First-principles data

[GGA-PBEsol] La2Pd2In in P4/mbm, (100) surface, 3.9 Å film: calculated band gap = 0.00 eV
[HSE06] TiNb7 in I4/mmm, #139, (100) surface, 9.2 Å film: calculated band gap = 0.00 eV [experiment: bulk Nb0.875Ti0.125 (alloy, Im-3m): band gap = 0 eV (a metal, no gap)]
[N12-SX] KScSe2 in P-3m1, #164, (10-10) surface, 13.6 Å film: calculated band gap = 2.65 eV
[HSE12] CaYRh4Sn2 in P-6m2, (11-20) surface, 8.9 Å film: calculated band gap = 0.00 eV